First-principles data

V₂O₅ (vanadium pentoxide) in Fdd2, #43
functional: DFT-r2SCAN
⟨ħω_LO⟩: 99 meV

Mg₃Zn₁₅Ge₂F₄₀ in P1, #1
functional: DFT-r2SCAN
⟨ħω_LO⟩: 49 meV